Computed values

[r2SCAN+rVV10] Pm-3m AuZn(110) on Pnnm InS(010), fit 3 (remark: this method failed a lab check: work of separation): work of separation = 1.36 J/m²
[r2SCAN+rVV10] film of bcc Na(110) on hexagonal Nb₂GaC(0001): work of separation = 1.50 J/m², shortest distance across = 2.94 Å, contact potential = -1.41 eV
[r2SCAN+rVV10] film of tetragonal Cu₂ZnGeS₄(110) on orthorhombic Ca₂Ge(011): work of separation = 1.68 J/m², shortest distance across = 2.38 Å, interface dipole = 2.61 eV
[r2SCAN+rVV10] film of hexagonal Mg(101̄0) on monoclinic Zn₃Mo₂O₉(001) (remark: this method failed a lab check: work of separation): work of separation = 2.22 J/m²
[r2SCAN+rVV10] film of trigonal ZrTe₂(0001) on tetragonal Nb₅Se₄(110): work of separation = 0.568 J/m², shortest distance across = 3.08 Å, contact potential = 1.25 eV
[r2SCAN+rVV10] Fm-3m CsF(100) on Pbam PbZrO3(001): work of separation = 1.56 J/m², shortest distance across = 2.20 Å, interface dipole = -2.00 eV
[r2SCAN+rVV10] film of orthorhombic PtF₄(100) on rhombohedral Al₂O₃(0001): work of separation = 0.996 J/m², shortest distance across = 1.81 Å, interface dipole = 3.16 eV
[r2SCAN+rVV10] film of double perovskite Ca₃WO₆(010) on orthorhombic RuSb₂(110): work of separation = 0.771 J/m², shortest distance across = 2.03 Å, interface dipole = -0.612 eV
[r2SCAN+rVV10] RuAl(110) on Al2O3(01−12) (corundum structure) (remark: this method failed a lab check: a work of adhesion's change between two substrates): work of separation = 1.35 J/m², work of adhesion (at most twice the metal's surface energy) = 1.35 J/m², contact angle = 120 degrees
[r2SCAN+rVV10] film of C15 YRh₂(100) on orthorhombic Ti₆Ge₅(010): work of separation = 3.57 J/m², shortest distance across = 2.27 Å, contact potential = 0.334 eV
[r2SCAN+rVV10] film of tetragonal AlInP₂(100) [zincblende (110)] on tetragonal Ga₂AsP(100) [zincblende (110)]: work of separation = 2.16 J/m², shortest distance across = 2.34 Å, interface dipole = 0.00492 eV
[r2SCAN+rVV10] Ag(001) coating on LiF(001) (remark: this method failed a lab check: a work of adhesion's change between two substrates): work of separation = 0.370 J/m², work of adhesion (at most twice the metal's surface energy) = 0.371 J/m², contact angle = 136 degrees
[r2SCAN+rVV10] film of ilmenite-type CaSnO₃(0001) on cubic Li₂Te(111): work of separation = 1.06 J/m², shortest distance across = 1.98 Å, interface dipole = -2.98 eV
[r2SCAN+rVV10] film of rhombohedral Ga₂O₃(101̄1) on SiC(110) (F4̄3m): work of separation = 3.77 J/m², shortest distance across = 1.65 Å, interface dipole = -0.410 eV
[r2SCAN+rVV10] film of bcc Ta(110) on tetragonal BaTe₃(100) (remark: this method failed a lab check: work of separation): work of separation = 2.73 J/m²
[r2SCAN+rVV10] film of rhombohedral PdCoO₂(011̄2) on bcc W(110), fit 2: work of separation = 3.50 J/m², shortest distance across = 1.97 Å, contact potential = 0.0392 eV